Calculated properties

Task: estimate the r²SCAN result for an In atom (bonded to 5 O; 3.70 Å from the defect) at interstitial H (charge -1; as a hydroxyl; nearest metals Ga at 2.5 Å, Zn at 2.7 Å, In at 2.7 Å, Zn at 3.1 Å and In at 3.2 Å) in amorphous In-Ga-Zn oxide (In:Ga:Zn = 4:1:1) (remark: not checked against measurements; a learned potential made the glass; it may ionize in a larger cell; metals trap two of the electrons, and in HSE06 such forms are almost never as stable as charge +1; without the cell's charged background, about 0.2 eV higher per unit of positive charge; with the core hole its sign may differ).
Answer: initial-state contribution to the In 1s binding energy shift from the average over In atoms in the defect-free film 0.03 eV and initial-state In 1s core-level shift (CLS) from the same atom's binding energy in the pristine structure 0.06 eV

Q: What does a collision-limit estimate on r2SCAN-D4//PBE0-D3(BJ) give for the gas-phase reaction V(NHtBu)4 → V(NHtBu)3 + NHtBu (remark: not checked against measurements)?
A: The log10 of the upper limit to the high-pressure-limit rate constant (s⁻¹) at 200 °C is -13.1, the log10 of the upper limit to the high-pressure-limit rate constant (s⁻¹) at 300 °C is -7.1 and the log10 of the upper limit to the high-pressure-limit rate constant (s⁻¹) at 400 °C is -2.9.

Q: What does r2SCAN+rVV10 give for butylphosphonic acid adsorbed on clean Cu(111) (simulation cell cross-section 1.48 nm²)?
A: The change in the cell's dipole moment on adsorption (positive if its positive end points outward) is 0.58 e Å, the work function change upon adsorption is -0.71 eV, the zero-point vibrational energy correction to E$_{ads}$ is -0.01 eV and the ΔS$_{ads}$ (harmonic, 250 °C, 1 bar) is -201 J/(mol K).

Q: What does LAK + Boltzmann transport give for D019 Al3Y(0001) with 16.0 O atoms per nm², deposited at random and annealed (ensemble average over 2 supercells, each 137 Å² in surface area) (remark: the same calculation in r2SCAN missed its lab check on pure metals)?
A: The diffuse scattering fraction 1 - p (0 for specular scattering) is 0.648 and the dρ/d(1/t) per surface in the thick-film limit is 37.13 μΩ cm nm.

Q: What does PBEsol ΔSCF on r2SCAN+rVV10 geometries give for an O atom (bonded to H and C; donating an H bond to O) of intact adsorbed acetylacetone (enol) on clean Co(0001) (coverage 1.19 × 10¹⁴ cm⁻²) (remark: not checked against measurements)?
A: The core-level O 1s binding-energy shift (relative to O bonded to H and C in gaseous Hacac, after adding the adsorbate-free surface's work function) is -1.34 eV.

Task: estimate the r²SCAN result for Cl-doped amorphous In-Ga-O (one Cl_O, In:Ga = 1:2) (averaged across sites, E$_F$ at the CBM, relative to half the Cl$_2$ and half the O$_2$ energies) (remark: a learned potential made the glass; not checked against measurements).
Answer: defect formation energy E^f[X^q] for q = +1 1.87 eV

Q: What does HSE give for an O vacancy in a stack of amorphous HfO2 between Ti3AlC(001) electrodes (1.8 Å from the electrode's outer plane at interface 1, at a site bonded to 1 Al + 2 Hf, 7.2×10¹³ per cm²) (remark: one site in one model; run without spin; only its sign was checked against measurements)?
A: The Δφ$_{bn}$ (positive if EWF rises) is -0.02 eV.

Q: What does B2GP-PLYP-D3(BJ)//ωB97X-D3(BJ) give for the gas-phase dissociative electron attachment e⁻ + GeHMe2Cl → GeMe2Cl + H⁻ (remark: not checked against measurements)?
A: The thermochemical reaction threshold ΔE(0 K) is 2.96 eV.